Computed values

PET-MAD-S 1.6 (machine-learned potential) predicts that Ba$_{4}$AgGaO$_{6}$ (Cmcm) (at 20 GPa) has a volume of 15.0 Å³ per atom.
MACE-MPA-0 (machine-learned potential) predicts that ordered Hf$_{0.25}$Zr$_{0.75}$O$_{2}$ (P1) (-0.75% biaxial strain in the (001) plane) has a volume of 11.6 Å³ per atom.